Simulation summary

- scheelite-type TmVO4, Si_V center: the study of a defect (r²SCAN, along one configuration coordinate) defect Huang-Rhys factor S 17.6
- defect chalcopyrite ZnAl2Te4 (100): HSE06, with the vacuum from r²SCAN+rVV10 HSE06-calculated ionization energy (IE) 6.26 eV, electron affinity χ of the lowest-energy surface calculated with HSE06 3.97 eV
- Mg2Ir5B2Sb (P4/mbm): GGA-PBEsol volume per atom 14 Å³/atom
- lithium-doped ZnO with a dopant concentration of 10^15 cm⁻³, annealed at 750 °C after growth at 1000 °C, an anion share of 0.84 and a hydrogen partial pressure of 10^−1 bar: r²SCAN (remark: hydrogen from H2 or its compound with the anion, whichever gives it the lower chemical potential; an upper limit) log₁₀ of the charge carried by compensating defects in e per cm³ 12